DFT results

rMS-RPBEl predicts that the Ru-Al-Sn compound Ru4Al3Sn (Im-3m, no. 229) (remark: doubtful: it includes the strain energy of another functional's geometry) has a formation energy of -0.6 eV/atom. WC gives Ba2ScBiO6 (barium scandium bismuth oxide) (R-3, no. 148) (remark: doubtful: it includes the strain energy of another functional's geometry) a formation energy of -2.5 eV/atom. SevenNet-l3i5 (machine-learned potential) predicts that the W-Rh-Al compound WRhAl (P3112, no. 151) has a formation energy of -0.4 eV/atom. DFT-HSE06 predicts that Cu3In2Te2 (copper indium telluride) (R-3m, no. 166) (remark: doubtful: it includes the strain energy of another functional's geometry) has a formation energy of -0.1 eV/atom.